Simulation summary

MACE-MPA-0 (machine-learned potential) predicts that trigonal In₂Al₄P₃Sb₃ in P3m1, trigonal (-1% equibiaxial strain in (112̄0)) (remark: without LO-TO splitting) has a highest optical phonon frequency at Γ of 417 cm-1. PBEsol predicts that tetragonal Li₃InMn₄Sn₄ intermetallic in I4mm, tetragonal has a formation enthalpy of 0.0 eV atom⁻¹. PET-OMat-S (machine-learned potential) predicts that tetragonal AgYPd₂ intermetallic in P4/mmm, tetragonal has a formation enthalpy of -0.6 eV atom⁻¹. r2SCAN gives PtAu2 in C2/m (-1.2% uniaxial strain along [100]) an a-axis lattice constant of 8.961 Å, a lattice parameter b of 4.079 Å, a c-axis lattice parameter of 5.746 Å, a ρ of 19.53 g/cm3, a mean nearest-neighbour (NN) spacing of 2.839 Å and a shortest Au nearest-neighbour distance of 2.826 Å. rVV10 predicts that rhombohedral sodium ruthenium bromide Na₂RuBr₆ in R3̄, rhombohedral has a lowest optical-branch frequency at the BZ center (negative for an imaginary mode) of 35.75 cm-1. PBE0 gives monoclinic nickel palladium silver oxide NiPdAg₂O₄ in P2/m, monoclinic (+1% equibiaxial strain in (001)) a calculated lowest direct bandgap of 2.883 eV, an elastic strain energy of 1.511 meV atom⁻¹ and a half-trace of the in-plane stress tensor (compression negative) of 1.972 GPa. GW (G0W0 from r²SCAN) gives Pb2ZnI6 in P-31m (on the lattice of Pb2CdI6) a calculated lowest direct bandgap of 3.611 eV. r2SCAN gives CrMn2Ga in Fm-3m (remark: doubtful: the run may have ended in a false, metastable or unconverged electronic or spin state) a magnetization M of 2.9 μB per atom. vdW-DF3-opt2 gives cubic barium cadmium hydride Ba₂CdH₆ in Fm3̄m, cubic an electron effective mass m* of 0.38 m0. BEEF-vdW gives tetragonal TiAgAu intermetallic in I4mm, tetragonal a C33 of 174.1 GPa, a C44 of 63.44 GPa and a highest spin magnetic moment among all atomic sites of 0.455 μ_B. DD-RSH-CAM+SOC gives Mo2W2Se7S in Cm (-1.5% uniaxial strain along [001], other dimensions held) a calculated VBM–CBM gap of 1.2 eV. rVV10 gives orthorhombic CH₃Cl in Cmc2₁, orthorhombic (at p = 1.5 GPa) a mean atomic volume of 10 A^3/atom. optB88-vdW gives trigonal strontium rhodium phosphide SrRh₂P₂ in P3₂21, trigonal a mean atomic volume of 19 A^3/atom. rVV10 gives monoclinic Au₂N₂C₂SO in Pm, monoclinic a bulk elastic modulus of 17 GPa. HSE06 predicts that Al3BN2P2 in P-4m2 (+2.4% biaxial strain in the (001) plane) has a strain perpendicular to the (001) plane of -2.625 %. r²SCAN+D4 gives trigonal Ba₂SeH₂ in P3̄m1, trigonal (at p = 2 GPa) a lowest optical-branch frequency at the BZ center (negative for an imaginary mode) of 76.29 cm-1, an average electronic part of the relative permittivity of 4.196, an orientationally averaged refractive index in the long-wavelength limit of 2.049 and a refractive index difference n_e − n_o of -0.006.